Computed values

[HSE06-D3(BJ)//r2SCAN+rVV10] a-Al2O3 (7.2 OH/nm²), MoCl5 adsorbed on a full inhibitor layer of isopropanol (bound by iPrOH + OH* → C3H7O* + H2O; 3.6 per nm²), 1.11 nm² cell (remark: not checked against measurements; one patch of a glass that a learned potential made; the slab has a lower form): molecular adsorption energy (negative if bound) = -0.50 eV
[transition-state theory on optB88-vdW//r2SCAN+rVV10] a-SiO2 (4.1 OH/nm²), reaction C4H7O2* + H2 → nPrCOOH + H* at a full inhibitor layer of butanoic acid (bound by nPrCOOH + OH* → C4H7O2* + H2O; 3.4 per nm²), 1.45 nm² cell, gas at 10 Pa (remark: r2SCAN+rVV10 missed its lab check on layers' densities and losses; a lower path may exist; one patch of a glass that a learned potential made; the saddle covers only part of the step; the slab has a lower form): Arrhenius activation energy of the reaction from the adsorbed state (250 °C) = 1.62 eV, log10 of the rate constant of the reaction from the adsorbed state in s⁻¹ (250 °C) = -5.9, log10 of the reverse rate constant in s⁻¹ (250 °C) = 4.4, log10 of the reaction probability per collision (250 °C) = -17.9
[transition-state theory on r2SCAN+rVV10] bare Ru(0001), reaction C11H19O2* + H2O → Hthd + OH* at a full inhibitor layer of 2,2,6,6-tetramethyl-3,5-heptanedione (enol) (bound by Hthd → C11H19O2* + ½ H2; 1.9 per nm²), 1.57 nm² cell, gas at 10 Pa (remark: this method missed its lab check on layers' densities and losses; the reference surface relaxed to a lower form): Arrhenius activation energy of the reaction from the adsorbed state (250 °C) = 0.52 eV, log10 of the prefactor of the reaction from the adsorbed state in s⁻¹ (250 °C) = 13.4, log10 of the rate constant of the reaction from the adsorbed state in s⁻¹ (250 °C) = 8.4, log10 of the reverse rate constant in s⁻¹ (250 °C) = 12.3, Arrhenius activation energy of desorption of the gaseous product (250 °C) = 1.66 eV, log10 of the prefactor of desorption of the gaseous product in s⁻¹ (250 °C) = 21.2
[r2SCAN+rVV10] disordered RuO2 on Ru(0001) with an OH density of 3.8 nm⁻² (ruthenium native-oxide model), reaction MoCl5 → MoCl4* + Cl* at a full inhibitor layer of aniline (bound by aniline + OH* → C6H6N* + H2O; 3.8 per nm²), 1.57 nm² cell (remark: not checked against measurements; from a constrained structure, not a true saddle; its electronic state is in doubt; one patch of a glass that a learned potential made; the top may be a constrained point on the way into the layer): transition-state energy (relative to the separated reactants) = -0.24 eV, shift of the transition-state energy by the inhibitor (inhibited less uninhibited surface, each at its best site) = 2.01 eV
[r2SCAN+rVV10] clean TiN(100), reaction SiMe2(nOct)(NMe2) → C12H28NSi* + H* (by C-H scission, on the surface's metal atoms; SiMe2(nOct)(NMe2) = (dimethylamino)dimethyl(octyl)silane), 1.78 nm² cell (remark: crowded by its periodic images): C-H distance at the transition state (a bond that the reaction breaks) = 1.72 Å, lower bound on the transition state's imaginary frequency = 956 cm-1
[optB88-vdW//r2SCAN+rVV10] Mo(cht)(CO)3-dosed a-HfO2, 6.7 OH/nm², i.e. Mo(cht)(CO)3 → Mo(cht)(CO)2* + CO, reaction Mo(cht)(CO)2* + H2 → MoH(CO)2(cht·H)*, 1.19 nm² cell (remark: not checked against measurements; one patch of a glass that a learned potential made; the precursor's own reaction is doubtful; the reference surface relaxed to a lower form; the surface rearranged as it relaxed): reaction energy (from the separated reactants to the adsorbed products, with the surface annealed) = 0.25 eV
[optB88-vdW//r2SCAN+rVV10] Mo (110), bare, reaction [C8H18O3P]* + Mo(CO)6 → [C8H18O3P]Mo(CO)5* + CO at a full inhibitor layer of octylphosphonic acid (bound by OctPO3H2 → PC8H18O3* + ½ H2; 5.9 per nm²), less one molecule per cell,, 1.54 nm² cell (remark: not checked against measurements; from a constrained structure, not a true saddle; the reference layer relaxed to a lower form): transition-state energy (relative to the separated reactants) = 5.38 eV, activation barrier (from the adsorbed state) = 6.16 eV
[transition-state theory on rev-vdW-DF2//r2SCAN+rVV10] bare W(110), dimethylbis(methylcyclopentadienyl)hafnium adsorbed on a full inhibitor layer of butanethiol (bound by BuSH → C4H9S* + ½ H2; 6.1 per nm²), less one molecule per cell,, 1.48 nm² cell (remark: not checked against measurements; the reference layer relaxed to a lower form; with estimated vibrations): log10 of the rate constant of molecular desorption in s⁻¹ (150 °C) = 12.8
[rev-vdW-DF2//r2SCAN+rVV10] Cu (111), bare, reaction [C4H10O3Si]H* + RuO4 → [C4H10O3Si]ORuO2(OH)* at a full inhibitor layer of butyltrihydroxysilane (bound by Si(nBu)(OH)3 → SiC4H11O3* + ½ H2; 5.4 per nm²), 1.48 nm² cell (remark: not checked against measurements; the reference layer relaxed to a lower form): transition-state energy (relative to the separated reactants) = 0.91 eV, activation barrier (from the adsorbed state) = 1.28 eV, reaction energy (from the separated reactants to the adsorbed products) = -0.60 eV
[optB88-vdW//r2SCAN+rVV10] OH-terminated hexagonal La2O3(0001) at a coverage of 10.0 OH nm⁻², reaction [C6H5N]H* + Hf(NMe2)4 → [C6H5N]Hf(NMe2)3* + HNMe2 (Hf(NMe2)4 = tetrakis(dimethylamido)hafnium) at a full inhibitor layer of aniline (bound by aniline + OH* → C6H6N* + H2O; 3.3 per nm²), 1.20 nm² cell (remark: not checked against measurements; a higher saddle may lie on the way; an unconfirmed saddle; other bonds change too; the slab has a lower form; the surface has many forms, and lower ones may exist; the true top may be higher): transition-state energy (relative to the separated reactants) = 0.65 eV, activation barrier (from the adsorbed state) = 1.67 eV
[transition-state theory on HSE06-D3(BJ)//r2SCAN+rVV10] (0001) surface of wurtzite CoO bearing 5.7 bridging OH groups per square nanometre, representing cobalt native oxide, reaction Ru(tmm)(CO)3 → C7H5O3Ru* + H* (by C-H scission, and then H2O leaves to the gas; Ru(tmm)(CO)3 = tricarbonyl(trimethylenemethane)ruthenium) at a full inhibitor layer of (dimethylamino)trimethylsilane (bound by SiMe3(NMe2) + H* → SiC3H9* + C2H7N; 2.8 per nm²), less one molecule per cell,, 1.40 nm² cell, gas at 10 Pa (remark: not checked against measurements; with estimated vibrations): log10 of the net rate per site in s⁻¹, ignoring competing reactions (150 °C) = -7.8, log10 of the net rate per site in s⁻¹, ignoring competing reactions (250 °C) = -6.0, log10 of the net rate per site in s⁻¹, ignoring competing reactions (350 °C) = -5.1
[transition-state theory on optB88-vdW//r2SCAN+rVV10] β-Si3N4(0001) with 6.0 OH and 6.0 NH per nm², carrying the product of Ru(chd)(CO)3 → Ru(chd)(CO)2* + CO, H2 adsorbed, 1.50 nm² cell, gas at 10 Pa (remark: not checked against measurements; the reference surface relaxed to a lower form; the slab has a lower form): log10 of the equilibrium fractional coverage by the intact molecule, ignoring reactions (250 °C) = -7.7
[transition-state theory on optB88-vdW//r2SCAN+rVV10] Ta (110), bare, bis(ethylcyclopentadienyl)ruthenium adsorbed on a full inhibitor layer of aniline (bound by aniline → C6H6N* + ½ H2; 2.4 per nm²), less one molecule per cell,, 1.23 nm² cell, gas at 10 Pa (remark: not checked against measurements; with estimated vibrations): log10 of the equilibrium fractional coverage by the intact molecule, ignoring reactions (250 °C) = 0.0
[transition-state theory on rev-vdW-DF2//r2SCAN+rVV10] clean NiAl(110), reaction MoO2Cl2 → MoOCl2* + O* at a full inhibitor layer of butanethiol (bound by BuSH → C4H9S* + ½ H2; 6.5 per nm²), less one molecule per cell,, 0.92 nm² cell, gas at 10 Pa (remark: not checked against measurements; from a constrained structure, not a true saddle; the adsorbed precursor is ionized, so this holds only at about one per cell; the inhibitors move aside, over an unknown barrier; the rate leaves out the wait in a deeper state, so may be far too fast; the reference layer relaxed to a lower form; the top may be a constrained point on the way into the layer; with estimated vibrations): log10 of the rate constant of the reaction from the adsorbed state in s⁻¹ (400 °C) = 4.7
[transition-state theory on rev-vdW-DF2//r2SCAN+rVV10] bare CoSi2(111), ending in a Si-Co-Si trilayer, aniline adsorbed, 1.10 nm² cell (remark: not checked against measurements): Arrhenius activation energy of molecular desorption (250 °C) = 0.91 eV, log10 of the rate constant of molecular desorption in s⁻¹ (150 °C) = 7.0, log10 of the rate constant of molecular desorption in s⁻¹ (250 °C) = 9.1, log10 of the rate constant of molecular desorption in s⁻¹ (350 °C) = 10.5, log10 of the rate constant of molecular desorption in s⁻¹ (450 °C) = 11.5
[transition-state theory on HSE06-D3(BJ)//r2SCAN+rVV10] GaN(0001) with θ(OH) = 0.75 and θ(H2O) = 0.25 per top-layer Ga atom, reaction Mo(CO)6 → Mo(CO)5* + CO, 1.05 nm² cell, gas at 10 Pa (remark: not checked against measurements; the polar slab has an unscreened field; the slab has a lower form): Arrhenius activation energy of desorption of the gaseous product (250 °C) = 0.11 eV, log10 of the rate constant of desorption of the gaseous product in s⁻¹ (250 °C) = 12.7
[transition-state theory on HSE06-D3(BJ)//r2SCAN+rVV10] native oxide of molybdenum, modeled as amorphous MoO3 with 4.1 OH per nm², reaction MoCl5 → MoCl4* + Cl* at a full inhibitor layer of (dimethylamino)trimethylsilane (bound by SiMe3(NMe2) + H* → SiC3H9* + C2H7N; 2.7 per nm²), 1.46 nm² cell, gas at 10 Pa (remark: not checked against measurements; a product has no bond to the surface, and might desorb; an electron may have moved between the precursor and the surface; from a constrained structure, not a true saddle; its electronic state is in doubt; may be too low, as electrons probably enter the slab's coarsely sampled conduction band; one patch of a glass that a learned potential made; the product can fall back, so it assumes a further step that takes 1 s; with estimated vibrations): log10 of the net rate per site in s⁻¹, ignoring competing reactions (250 °C) = -8.5, log10 of the net rate per site in s⁻¹, ignoring competing reactions (400 °C) = -9.7, log10 of the net rate per site in s⁻¹, ignoring competing reactions (550 °C) = -10.3